Relaxed structures from a DFT study of a free-standing 4.28 nm thick (010) film of TiSi2 (Cmcm); 31 atomic layers, both faces Si-terminated and cut 1.99 Å above the next Ti layer

They can include metastable forms, forms that only their symmetry keeps from distorting, and reference structures, such as a clean host or a free molecule. Many lattices were held, and may come from another functional.

A film (26 Si and 12 Ti atoms), relaxed in PBEsol:
38
Lattice="3.5282 0 0 0 3.5661 0 0 0 55.6" pbc="T T F"
Si 3.523 2.682 7.631
Si 1.76 0.899 7.715
Ti 1.761 2.682 9.76
Si 3.525 0.899 10.169
Si 3.525 2.683 11.838
Ti 1.761 0.9 12.464
Si 3.525 0.901 14.425
Si 1.761 2.684 14.412
Ti 3.525 2.683 16.405
Si 1.761 0.901 16.953
Si 1.761 2.683 18.56
Ti 3.525 0.901 19.135
Si 1.761 0.901 21.115
Si 3.525 2.684 21.102
Ti 1.761 2.684 23.082
Si 3.525 0.9 23.649
Si 3.525 2.685 25.253
Ti 1.761 0.901 25.824
Si 3.526 0.902 27.803
Si 1.762 2.685 27.793
Ti 3.526 2.686 29.772
Si 1.763 0.903 30.344
Si 1.762 2.686 31.949
Ti 3.526 0.903 32.515
Si 1.762 0.903 34.497
Si 3.526 2.686 34.484
Ti 1.762 2.687 36.463
Si 3.526 0.904 37.038
Si 3.526 2.688 38.645
Ti 1.761 0.905 39.194
Si 3.525 0.905 41.187
Si 1.761 2.688 41.174
Ti 3.526 2.688 43.135
Si 1.762 0.905 43.761
Si 1.762 2.688 45.43
Ti 3.526 0.905 45.838
Si 3.525 2.688 47.884
Si 1.761 0.905 47.968

A film (26 Si and 12 Ti atoms), relaxed in PBEsol:
38
Lattice="3.5282 0 0 0 3.5661 0 0 0 55.6" pbc="T T F"
Si 1.764 0.892 7.648
Si 0 2.675 7.57
Ti 1.764 2.675 9.698
Si 0 0.892 10.104
Si 0 2.675 11.775
Ti 1.764 0.892 12.407
Si 0 0.892 14.37
Si 1.764 2.675 14.358
Ti 0 2.675 16.356
Si 1.764 0.892 16.908
Si 1.764 2.675 18.515
Ti 0 0.892 19.099
Si 1.764 0.892 21.084
Si 0 2.675 21.072
Ti 1.764 2.675 23.059
Si 0 0.892 23.635
Si 0 2.675 25.24
Ti 1.764 0.892 25.82
Si 0 0.892 27.805
Si 1.764 2.675 27.795
Ti 0 2.675 29.78
Si 1.764 0.892 30.36
Si 1.764 2.675 31.965
Ti 0 0.892 32.541
Si 1.764 0.892 34.528
Si 0 2.675 34.516
Ti 1.764 2.675 36.501
Si 0 0.892 37.085
Si 0 2.675 38.692
Ti 1.764 0.892 39.244
Si 0 0.892 41.242
Si 1.764 2.675 41.23
Ti 0 2.675 43.193
Si 1.764 0.892 43.825
Si 1.764 2.675 45.496
Ti 0 0.892 45.902
Si 1.764 0.892 48.03
Si 0 2.675 47.952

A film (26 Si and 12 Ti atoms), relaxed in r2SCAN:
38
Lattice="3.5282 0 0 0 3.5661 0 0 0 55.6" pbc="T T F"
Si 3.527 2.683 7.401
Si 1.762 0.9 7.476
Ti 1.762 2.684 9.544
Si 3.526 0.9 9.995
Si 3.525 2.683 11.634
Ti 1.761 0.901 12.3
Si 3.525 0.901 14.275
Si 1.761 2.684 14.266
Ti 3.525 2.684 16.27
Si 1.761 0.902 16.859
Si 1.761 2.684 18.437
Ti 3.525 0.902 19.051
Si 1.761 0.902 21.039
Si 3.525 2.685 21.03
Ti 1.761 2.686 23.022
Si 3.525 0.903 23.629
Si 3.524 2.686 25.203
Ti 1.76 0.903 25.814
Si 3.524 0.903 27.803
Si 1.76 2.686 27.795
Ti 3.524 2.686 29.785
Si 1.76 0.904 30.396
Si 1.76 2.687 31.97
Ti 3.525 0.904 32.577
Si 1.761 0.904 34.568
Si 3.525 2.687 34.559
Ti 1.761 2.687 36.547
Si 3.526 0.904 37.161
Si 3.526 2.686 38.739
Ti 1.762 0.903 39.327
Si 3.526 0.904 41.332
Si 1.762 2.687 41.322
Ti 3.527 2.685 43.298
Si 1.763 0.902 43.965
Si 1.763 2.685 45.603
Ti 3.527 0.902 46.054
Si 3.527 2.685 48.123
Si 1.763 0.902 48.198
